DFT results

Q: What does HISS give for chlorine substituting for oxygen in amorphous InGaZnO₄ (at an O site originally bonded to Zn at 1.97 Å, Ga at 2.01 Å, In at 2.11 Å, In at 2.54 Å) (remark: a learned potential made the glass; not checked against measurements; one site in one model)?
A: The reaction energy of filling the O vacancy (negative if favourable) (from ½Cl2, charge 0 when empty and +1 when filled, Fermi level at the conduction band minimum) is -1.90 eV and the reaction energy of filling the O vacancy (negative if favourable) (from ½Cl2, charge +2 when empty and +1 when filled, Fermi level at the conduction band minimum) is -2.93 eV.

Task: estimate the HISS result for substitutional N on the O site in amorphous Ga-Zn-O (Ga:Zn = 1:5) (at an O site originally bonded to Ga at 1.80 Å, Zn at 1.89 Å, Zn at 1.98 Å) (remark: a learned potential made the glass; not checked against measurements, and a related check on crystals missed; one site in one model).
Answer: reaction energy of filling the O vacancy (negative if favourable) (from ½N2, charge 0 when empty and -1 when filled, Fermi level at the conduction band minimum) 0.25 eV and reaction energy of filling the O vacancy (negative if favourable) (from ½N2, charge +2 when empty and -1 when filled, Fermi level at the conduction band minimum) -1.23 eV

Q: What does HSE give for the fluorine-on-oxygen substitutional defect in amorphous indium-gallium-zinc oxide (In:Ga:Zn molar ratio of 1:4:1) (at an O site originally bonded to Ga at 1.81 Å, Ga at 1.93 Å, Ga at 1.94 Å) (remark: a learned potential made the glass; not checked against measurements; one site in one model)?
A: The reaction energy of filling the O vacancy (negative if favourable) (from ½F2, charge 0 when empty and +1 when filled, Fermi level at the conduction band minimum) is -4.29 eV and the reaction energy of filling the O vacancy (negative if favourable) (from ½F2, charge +2 when empty and +1 when filled, Fermi level at the conduction band minimum) is -5.25 eV.

Task: estimate the HISS result for F on O's site in amorphous Ga-Zn oxide (Ga:Zn = 1:2) (at an O site originally bonded to Zn at 1.96 Å, Zn at 1.97 Å, Zn at 1.99 Å, Zn at 2.00 Å) (remark: a learned potential made the glass; not checked against measurements; one site in one model).
Answer: reaction energy of filling the O vacancy (negative if favourable) (from ½F2, charge 0 when empty and +1 when filled, Fermi level at the conduction band minimum) -4.18 eV and reaction energy of filling the O vacancy (negative if favourable) (from ½F2, charge +2 when empty and +1 when filled, Fermi level at the conduction band minimum) -5.50 eV

Q: What does DD-PBE0 give for substitutional F on the O site in amorphous Ga-Zn-O (Ga:Zn = 5:1) (at an O site originally bonded to Ga at 1.80 Å, Ga at 1.83 Å, Zn at 2.03 Å) (remark: a learned potential made the glass; not checked against measurements; one site in one model)?
A: The reaction energy of filling the O vacancy (negative if favourable) (from ½F2, charge 0 when empty and +1 when filled, Fermi level at the conduction band minimum) is -2.81 eV and the reaction energy of filling the O vacancy (negative if favourable) (from ½F2, charge +2 when empty and +1 when filled, Fermi level at the conduction band minimum) is -5.78 eV.